- the reaction CH3CH2I* → CH3CHI* + H* on Ru(0001): harmonic transition-state theory on optB88-vdW//rev-vdW-DF2 (remark: the same calculation in rev-vdW-DF2 missed its lab check on barriers; only an estimate, as no saddle converged; further bonds break past the saddle) log10 of the forward rate constant in s⁻¹ (200 °C) -1.9, log10 of the forward rate constant in s⁻¹ (300 °C) 0.7, log10 of the forward rate constant in s⁻¹ (400 °C) 2.5, log10 of the reaction probability per collision from the gas (300 °C) -3.6
- WF₅* → WF₄* + F* on the Si-terminated tetragonal WSi₂(112) surface: harmonic transition-state theory on r2SCAN+rVV10//rev-vdW-DF2 (remark: the same calculation in rev-vdW-DF2 missed its lab check on barriers; further bonds break past the saddle) log10 of the forward rate constant in s⁻¹ (200 °C) 11.7, log10 of the forward rate constant in s⁻¹ (300 °C) 11.9, log10 of the forward rate constant in s⁻¹ (400 °C) 12.0, log10 of the backward rate constant in s⁻¹ (300 °C, per site at unit coverages) 5.0
- gas-phase dissociation Rh(acac)(CO) → Rh(acac) + CO, acac: acetylacetonato: ωB97M-V//ωB97X-D3(BJ) (remark: not checked against measurements; far from the other functionals; a ground state's spin is unsure; spin-contaminated) bond dissociation energy at 0 K 2.01 eV
- F/a-Al₂O₃ at 7.2 F atoms nm⁻², F atom (bonded to B, and to Al of the surface; one of 2 alike) of intact adsorbed BF3, at a coverage of 0.90/nm²: PBEsol ΔSCF on r2SCAN+rVV10 geometries (remark: not checked against measurements; one small patch, and a learned potential made the glass; the surface is metastable, as it has a lower form; a bond of the surface opens) core-level F 1s binding-energy shift (relative to F bonded to B in gaseous BF3) -1.39 eV
- O2 Si1, O PKA, α-quartz type, PKA coordinated by 2 Si, 180-atom supercell, 0 K, recoil direction [-0.78 1 -0.22 -0.16], 89° from the direction to a bonded neighbor, impact parameter 0.8 Å with the O atom 3.5 Å ahead: r2SCAN molecular dynamics (remark: this method missed its lab check in oxides; from the kinematics of one head-on collision with a free atom) minimum Xe ion energy to give the threshold recoil (for any lasting damage) 32.3 eV, minimum electron energy to give the threshold recoil (for any lasting damage) 84.2 keV
- O_N in the TiN(001)–m-ZrO₂(010)–TiN(001) capacitor stack, within the electrode, d = 4.2 Å from interface 1, site with 6 Ti bonds, 9.2×10¹³ cm^-2: DFT-PBEsol (remark: one site in one model; not checked against measurements) formation energy at the electrode's Fermi level (against O2 molecules and N2 molecules) -1.72 eV
- HfCp(NMe2)3 adsorbed on bare AlN(10-10), coverage 0.59 per nm², intact: ωB97M-V//r2SCAN+rVV10 (remark: not checked against measurements; partly dissociated, with a bond stretched by over 18%; at best metastable, as a reacted form is lower in r2SCAN+rVV10) adsorption energy (negative if bound) -4.39 eV
- Te1 Zn1 (space group F4̄3m), copper interstitial at an intrinsic-type stacking fault with (111) fault plane, charge state +1: HSE06 on r2SCAN geometries (remark: not checked against measurements) segregation energy (on the lowest site in the fault, negative if bound, from the side of the polar fault on which the guest's energy is lower) -0.033 eV
- Y₃Al₅O₁₂ garnet, zirconium dopant on an aluminum site (ZrAl), at the 16a Wyckoff position with 6 O nearest neighbours, average distance 1.92 Å: hybrid DFT (HSE06) (remark: less sure for a partly filled d or f shell; a lower state may be missing; a charge may not be stable; the carriers may be the host's own; the host's gap may be too narrow; this method missed its lab check) transition level above valence band (0/-1) 6.01 eV, transition level below conduction band (0/-1) 0.29 eV
- zinc-blende boron nitride, substitutional copper impurity at the boron site, charge state -2, free-carrier scattering neglected, defect concentration 1 × 10²⁰ cm⁻³: HSE06 (partly with r2SCAN force constants) + T-matrix and Boltzmann transport (remark: the same calculation in r2SCAN missed its lab check on dopants that give free carriers; the defect's scattering is probably a little low; from a small supercell, whose images affect the defect strongly) mean phonon-defect scattering rate (3 THz) 0.73 ns⁻¹, mean phonon-defect scattering rate (4 THz) 3.8 ns⁻¹, mean phonon-defect scattering rate (6 THz) 370 ns⁻¹, mean phonon-defect scattering rate (8 THz) 120 ns⁻¹, mean phonon-defect scattering rate (12 THz) 61 ns⁻¹, mean phonon-defect scattering rate (16 THz) 130 ns⁻¹
- isolated neutral Cu–Pt diatomic system, lowest state found, referenced to the free atoms: scalar-relativistic Hartree-Fock (remark: not checked against measurements; lacks spin-orbit coupling, which matters here) interaction energy (1 Å apart) 165.5 eV, interaction energy (1.1 Å apart) 103.9 eV, interaction energy (1.2 Å apart) 66.03 eV, interaction energy (1.3 Å apart) 42.52 eV, interaction energy (1.4 Å apart) 27.44 eV, interaction energy (1.5 Å apart) 17.37 eV
- the reaction SiBr3I* → SiBr2I* + Br* on Si-terminated ZrSi2(021) (axes c < a < b): harmonic transition-state theory on r2SCAN+rVV10//rev-vdW-DF2 (remark: the same calculation in rev-vdW-DF2 missed its lab check on barriers; the path may rise further; only an estimate, as no saddle converged) log10 of the forward rate constant in s⁻¹ (200 °C) 11.9, log10 of the forward rate constant in s⁻¹ (300 °C) 12.0, log10 of the forward rate constant in s⁻¹ (400 °C) 12.0, log10 of the backward rate constant in s⁻¹ (300 °C, per site at unit coverages) -4.9, log10 of the reaction probability per collision from the gas (300 °C) -0.1
- gaseous OsS3⁻, doublet, anion of: osmium trisulfide: B2GP-PLYP-D3(BJ)//ωB97X-D3(BJ) electronic energy of the quartet relative to the doublet 0.78 eV
- amorphous HfO2 with 6.7 OH per nm², reaction O-[C4H12NSi]* + HfI4 → O-HfI3* + [C4H12NSi]I at a full inhibitor layer of bis(dimethylamino)dimethylsilane (bound by SiMe2(NMe2)2 + H* → SiC4H12N* + C2H7N; 1.7 per nm²), 1.19 nm² cell: HSE06-D3(BJ)//r2SCAN+rVV10 (remark: not checked against measurements; one patch of a glass that a learned potential made) reaction energy (from the separated reactants to the adsorbed products) -0.79 eV, reaction energy (from the separated reactants to the separated products) -0.27 eV
- polar Pca2₁ HfO₂ containing Mn on 6.25% of cation sites together with compensating O-site vacancies on 3.12% of O sites, fully relaxed, one Hf₃₀Mn₂O₆₂ SQS, uniform shift-across (SA) switching path through Pbcm, O passing through the cation planes: DFT (LDA) (remark: the same calculation in r2SCAN+rVV10 missed its lab check; real films switch at far lower fields) intrinsic coercive field from the path's steepest slope (forward) 17.8 MV/cm, intrinsic coercive field from the path's steepest slope (backward) 17.7 MV/cm
- isolated Mo adatom on W(110) whose top layer contains Ag at a fraction of 1/4: r2SCAN+rVV10 (remark: the added element's arrangement is assumed) distance to the nearest W atom (at the easiest hop's saddle) 2.31 Å, height above the clean surface's outermost atom (at the easiest hop's saddle) 1.70 Å, Bader charge (at the easiest hop's saddle) 0.22 e, magnitude of its Hirshfeld spin moment (at the easiest hop's saddle) 2.53 μB